[PBE0-D3(BJ)//ωB97X-D3(BJ)] gas-phase oxidative addition MoCp2 + SiH2Cl2 → MoH(SiHCl2)Cp2 (remark: the same calculation in ωB97M-V missed its lab check on activation energies): H(TS) − H(separated reactants) at 298 K on the triplet (S = 1) surface = -9.6 kJ/mol
[ωB97M(2)//PBE0-D3(BJ)] the gas-phase reaction SiH2Br2 + NH3 → SiHBr2(NH2) + H2 (remark: not checked against measurements; the barrier from the reactants' complex may be much higher): ΔH^‡ at 298 K for one step, referenced to isolated reactants = 150.6 kJ/mol
[ωB97M-V//ωB97X-D3(BJ)] gas-phase oxidative addition MoCp2 + CH4 → MoH(CH3)Cp2 (remark: this method missed its lab check on activation energies): enthalpy of activation at 298 K (singlet pathway, from separated reactants) = 62.6 kJ/mol
[ωB97M-V//PBE0-D3(BJ)] gas-phase reaction WO2F2 + H2 → WO2HF + HF (remark: not checked against measurements): ΔH^‡ at 298 K for one step, referenced to isolated reactants = 139.3 kJ/mol, apparent Gibbs free energy barrier of the single step at 298 K and 1 bar, relative to infinitely separated reactants = 173 kJ/mol, apparent Gibbs free energy barrier of the single step at 500 K and 1 bar, relative to infinitely separated reactants = 198 kJ/mol, apparent Gibbs free energy barrier of the single step at 700 K and 1 bar, relative to infinitely separated reactants = 223 kJ/mol
[ωB97M(2)//PBE0-D3(BJ)] gas-phase reaction CH3CH2I → C2H4 + HI (remark: the same calculation in ωB97M-V missed its lab check on main-group barriers): single-step activation enthalpy at 298 K = 230.9 kJ/mol
[ωB97M(2)//PBE0-D3(BJ)] gas-phase reaction Al(CH3CH(CH3)O)(N(CH3)2)2 → AlH(N(CH3)2)2 + CH3C(CH3)O (remark: the same calculation in ωB97M-V missed its lab check on main-group barriers; the saddle lies below the separated products): single-step activation enthalpy at 298 K = 154.6 kJ/mol
[PBE0-D3(BJ)] gas-phase reaction Zn(NEtMe)2 → ZnH(NEtMe) + MeN=CHMe (remark: not checked against measurements): single-step enthalpy barrier at 298 K = 167.1 kJ/mol, entropy of activation at 298 K and 1 bar (one step) = -6 J/(mol K)
[r2SCAN-D4//ωB97X-D3(BJ)] gas-phase reaction WCl5 + B(OH)(OSiH3)2 → W(OB(OSiH3)2)Cl4 + HCl, second reactant: a molecular model of boron's hydroxyl; surface modeled: silica (remark: not checked against measurements; strong spin-orbit coupling is left out): enthalpic barrier at 298 K from infinitely separated reactants along the doublet reaction path = 4.4 kJ/mol
[r2SCAN-D4//ωB97X-D3(BJ)] gas-phase reaction Ru(cyclo[CHCHCHCHN])(EtCp) + SiH(NH2)3 → RuH(EtCp) + Si(NH2)3(cyclo[NCHCHCHCH]), second reactant: a molecular model of a hydride on nitride; surface modeled: silicon nitride (remark: not checked against measurements; the saddle lies below the separated products; another of the model's groups binds in the highest saddle, which may lie too low): enthalpy of activation at 298 K (singlet pathway, from separated reactants) = 47.8 kJ/mol
[r2SCAN-D4//PBE0-D3(BJ)] the gas-phase reaction La(NiPr2)3 → LaH(NiPr2)2 + iPrN=CMe2 (remark: not checked against measurements; the saddle lies below the separated products): single-step enthalpy barrier at 298 K = 86.6 kJ/mol
[optB88-vdW//PBE0-D3(BJ)] gas-phase reaction Al(CH3CH(CH3)O)(C2H5)2 → AlH(CH3CH(CH3)O)(C2H5) + C2H4 (remark: the same calculation in ωB97M-V missed its lab check on main-group barriers): single-step activation enthalpy at 298 K = 127.6 kJ/mol
[r2SCAN-D4//ωB97X-D3(BJ)] gas-phase ligand exchange between BCl3 and Al(C2H5)3 to form BCl2CH2CH3 and Al(C2H5)2Cl (remark: not checked against measurements): enthalpy of activation at 298 K (singlet pathway, from separated reactants) = -8.5 kJ/mol